First-principles data

The band of the Si-O stretch of OH bonded to Si (mixed with the bend of OH bonded to Si; motion of the slab's own bonds; the higher in wavenumber of 2 such; 6 modes per cell) at the reacting site before the step O-HfCl3* + Me2NNH2 → O-HfCl2(NHNMe2)* + HCl (earlier: HfCl4 binds at O-H and loses Cl as HCl) on α-cristobalite SiO₂(101) with a single-silanol density of 4.9 nm⁻² (1.6 nm² surface cell) was studied in r2SCAN+rVV10, where its mean internuclear distance r of the bonds taking part in the stretch equals 1.625 Å, its Cartesian force constant of the bonded pair projected onto the bond axis equals 27.0 eV/Å² and its assigned motion's contribution to the vibrational band equals 57 %.